First-principles data

With r2SCAN+rVV10, we obtain for GaCr3O4(OH)4 [R3m] an energy of formation of -1.9 eV per atom.

With r2SCAN+rVV10, we obtain for Pt4Ba3Sb2 [No. 189] a net moment of 0.0 μB per atom.

Calculations on Be3Cu2Ni7Si2 [No. 166] with PBEsol yield a resistivity at 300 K of a square wire 8 nm wide of 21.2 μΩ cm.

With the learned potential PET-MAD, at its own relaxed structure and not DFT's, we obtain for Li8BaPd [R-3m] a volume in a learned potential, at its own relaxed structure of 22.09 Å³ per atom, a formation energy in a learned potential, at its own relaxed structures of -0.060 eV per atom and an energy above rivals in a learned potential, at its own relaxed structures of 69 meV per atom.